Calculated properties

formula  space group  system  functional  remark  result  experimental value
SbPO5  No. 15  -  DFT-LDA  -  shortest distance from Sb to its first shell of neighbours 1.917 Å; longest distance from Sb to its first shell of neighbours 2.000 Å  -
Fe2SbPSe6  -  two-dimensional (2D) nanosheet  revPBE  -  magnetic moment 0.17 μB per atom  -
BaSrZrTiO6  No. 25  (001) in-plane biaxial strain of +1.5%  HSEsol  -  calculated smallest direct gap 4.176 eV  -
PbSnTe2  No. 51  -  DFT (PBEsol)  -  volume 32.6 Å³ per atom  -
CoIr2  P-3m1  +2% biaxial strain in the (0001) plane  DFT (PBEsol)  -  strain normal to the (0001) plane -1.004 %  -
LuCu2Si2  No. 139  same cell size and shape as CaCu2Si2  MS2  -  calculated band gap 0.00 eV  unstrained LuCu2Si2 (I4/mmm): band gap = 0 eV (a metal, no gap)
NbW3  No. 10  -  SCAN  -  density of states within about 0.2 eV of the Fermi level 0.368 states/eV per atom; mean Fermi velocity 8.204 10⁵ m/s  -
Te  P3221  -  r2SCAN+D3(BJ)  -  density 5.672 g/cm³; mean distance to the nearest neighbour 2.763 Å; lattice constant a 8.404 Å; lattice constant c 5.497 Å; mean distance from the Te site to its 2 nearest neighbours 2.763 Å  Te (rhombic): density = 6.24 g/cm³ (293 K)
SnGe4SeTe4  No. 8  +2% biaxial strain in (010), no Poisson relaxation  DFT (PBEsol)  -  energy relative to the unstrained cell 6.124 meV/atom; mean in-plane stress, positive in tension 1.850 GPa  -
GeSc2SeTe3  No. 44  -  DFT (PBE)  -  hole mass (harmonic mean over directions) 0.458 m_e  -
HfPtS4  No. 10  -  PET-OMat-S (machine-learned potential)  doubtful: it includes the strain energy of another functional's geometry  formation energy -0.88 eV per atom  -
PtPd3Ni2Si3  No. 38  uniaxial strain ∥ [100]: +3%  DFT-LDA  -  density of states within about 0.2 eV of the Fermi level 0.233 states/eV per atom; energy relative to the unstrained cell 3.963 meV/atom; uniaxial stress, positive in tension 3.336 GPa  -
Sb2Te3  -  two-dimensional (2D) nanosheet  HSE06+D3(BJ)  -  ionization energy 5.22 eV  -
Mn2W2O7  No. 12  -  PBE+U  -  largest spin moment on one atom 4.610 μB  -
cubic Rb2Se  -  -  r2SCAN+D3(BJ)  -  shear modulus (Hill average) 6.53 GPa; Young's modulus (Hill average) 17.28 GPa; elastic constant C11 26.38 GPa; elastic constant C12 11.24 GPa; elastic constant C44 5.92 GPa  -
Si3GeSn2  No. 44  uniaxial strain ∥ [010]: -1.5%  DFT (PBE)  -  volume 25.6 Å³ per atom  -